reduced-density amorphous InGaZnO₄ (ρ = 5.24 g cm⁻³), O atom (bonded to 2 In, 1 Ga and 1 Zn; 3.91 Å from the defect) at an O vacancy holding one H (charge -1; as H on metal; the missing O was bonded to 2 Ga and 2 Zn; nearest metals Ga at 1.8 Å, Zn at 2.5 Å, Ga at 2.9 Å, In at 3.3 Å and Zn at 3.5 Å) by DFT-r2SCAN (remark: not checked against measurements; a learned potential made the glass; it may ionize in a larger cell; metals trap two of the electrons, and in HSE06 such forms are almost never as stable as charge +1; includes a lasting rearrangement of the glass; without the cell's charged background, about 0.2 eV higher per unit of positive charge; with the core hole its sign may differ) -> initial-state O 1s core-level shift (CLS) from the mean O binding energy in the defect-free film 0.61 eV, O 1s binding energy shift in the initial-state approximation, relative to the same atom without the defect -0.18 eV